Mo-for-Cu substitution at the (211) twin boundary in θ-CuAl2, 1.36 solute atoms per nm² / r²SCAN + Landauer transport (remark: this method missed its lab check on pure metals' clean boundaries; may include another fault beside the boundary; may not be converged) / ΔRA relative to the clean boundary 0.138 fΩ m² / RA 1.05 fΩ m² / mean electron reflection probability 50.0 % / area-normalised Landauer conductance, G/A 0.4758 ×10¹⁵ S/m²
Ag at the Σ19 symmetric tilt GB with boundary plane (116) and tilt axis [1-10] in bcc Mo, substituting for Mo, 1.63 solute atoms per nm² / LAK + Landauer transport (remark: the same calculation in r2SCAN missed its lab check on pure metals' clean boundaries; may not be converged) / ΔRA relative to the clean boundary 0.032 fΩ m² / RA 0.929 fΩ m² / mean electron reflection probability 52.5 % / area-normalised Landauer conductance, G/A 0.5653 ×10¹⁵ S/m²
Cl impurity at the bcc W Σ5 (310)[001] symmetric tilt GB, substituting for W, 6.3 solute atoms per nm² / r²SCAN + Landauer transport (remark: this method missed its lab check on pure metals' clean boundaries; the solute changed the boundary's structure; may not be converged) / ΔRA relative to the clean boundary 1.12 fΩ m² / RA 2.25 fΩ m² / mean electron reflection probability 66.2 % / area-normalised Landauer conductance, G/A 0.2941 ×10¹⁵ S/m²
N at the Σ19 symmetric tilt GB in fcc Cu with boundary plane (331) and tilt axis [1-10], interstitial, 0.9 solute atoms per nm² / PBEsol + Landauer transport (remark: the same calculation in r2SCAN missed its lab check on pure metals' clean boundaries; may not be converged) / ΔRA relative to the clean boundary 0.102 fΩ m² / RA 0.354 fΩ m² / mean electron reflection probability 29.1 % / area-normalised Landauer conductance, G/A 0.8207 ×10¹⁵ S/m²
Ni substituting for Si at the (131) twin boundary in C54 TiSi2, 1.37 solute atoms per nm², with a the shortest axis and c the longest / LAK + Landauer transport (remark: the same calculation in r2SCAN missed its lab check on pure metals' clean boundaries; may not be converged) / ΔRA relative to the clean boundary -0.080 fΩ m² / RA 1.83 fΩ m² / mean electron reflection probability 53.4 % / area-normalised Landauer conductance, G/A 0.2927 ×10¹⁵ S/m²
Ru substituting for Al at the Σ3 (112)[1-10] symmetric tilt grain boundary in L12 Al3Sc, 0.61 solute atoms per nm² / LAK + Landauer transport (remark: the same calculation in r2SCAN missed its lab check on pure metals' clean boundaries; may not be converged) / ΔRA relative to the clean boundary 0.23 fΩ m² / RA 2.01 fΩ m² / mean electron reflection probability 53.0 % / area-normalised Landauer conductance, G/A 0.2641 ×10¹⁵ S/m²
fcc Ir Σ9 (114)[1-10] symmetrical tilt grain boundary containing W, substituting for Ir, 3.19 solute atoms per nm² / PBEsol + spin-orbit coupling + Landauer transport (remark: the same calculation in r2SCAN missed its lab check on pure metals' clean boundaries; a lower structure may exist; may not be converged) / ΔRA relative to the clean boundary 0.163 fΩ m² / RA 0.747 fΩ m² / mean electron reflection probability 59.3 % / area-normalised Landauer conductance, G/A 0.7936 ×10¹⁵ S/m²
Ti substituting for Ni at the Σ3 (111)[1-10] symmetric tilt grain boundary in CsCl-type NiAl, 3.52 solute atoms per nm² / LAK + Landauer transport (remark: the same calculation in r2SCAN missed its lab check on pure metals' clean boundaries; the solute changed the boundary's structure; may not be converged) / ΔRA relative to the clean boundary 1.01 fΩ m² / RA 1.73 fΩ m² / mean electron reflection probability 65.1 % / area-normalised Landauer conductance, G/A 0.3760 ×10¹⁵ S/m²
Ag at the Σ3 (112)[1-10] symmetric tilt grain boundary in fcc Rh, substituting for Rh, 5.65 solute atoms per nm² / r²SCAN + Landauer transport (remark: this method missed its lab check on pure metals' clean boundaries; the solute changed the boundary's structure; may not be converged) / ΔRA relative to the clean boundary 0.175 fΩ m² / RA 0.543 fΩ m² / mean electron reflection probability 55.7 % / area-normalised Landauer conductance, G/A 1.026 ×10¹⁵ S/m²
magnesium impurity at the Σ5 (210)[001] symmetric tilt boundary in fcc aluminum, substituting for Al, 5.61 solute atoms per nm² / PBEsol + Landauer transport (remark: the same calculation in r2SCAN missed its lab check on pure metals' clean boundaries; may not be converged) / ΔRA relative to the clean boundary 0.245 fΩ m² / RA 0.631 fΩ m² / mean electron reflection probability 48.5 % / area-normalised Landauer conductance, G/A 0.7692 ×10¹⁵ S/m²
Ta substituting for Al at the Σ3 (111)[1-10] symmetric tilt grain boundary in CsCl-type RuAl, 3.24 solute atoms per nm² / PBEsol + Landauer transport (remark: the same calculation in r2SCAN missed its lab check on pure metals' clean boundaries; the solute hardly binds there; the solute's site lies off the boundary plane; may not be converged) / ΔRA relative to the clean boundary -0.17 fΩ m² / RA 1.33 fΩ m² / mean electron reflection probability 64.8 % / area-normalised Landauer conductance, G/A 0.4884 ×10¹⁵ S/m²
Ni at a (11-23)[1-100] STGB in hcp Ru, substituting for Ru, 3.63 solute atoms per nm² / r²SCAN + Landauer transport (remark: this method missed its lab check on pure metals' clean boundaries; the solute changed the boundary's structure; may not be converged) / ΔRA relative to the clean boundary -0.030 fΩ m² / RA 0.620 fΩ m² / mean electron reflection probability 51.9 % / area-normalised Landauer conductance, G/A 0.8377 ×10¹⁵ S/m²
twinned bicrystal of MnP-type NiSi with nitrogen in the interstices of its (110) twin boundary, 1.47 solute atoms per nm² / r²SCAN + Landauer transport (remark: this method missed its lab check on pure metals' clean boundaries; may not be converged) / ΔRA relative to the clean boundary 0.6 fΩ m² / RA 1.77 fΩ m² / mean electron reflection probability 51.7 % / area-normalised Landauer conductance, G/A 0.2923 ×10¹⁵ S/m²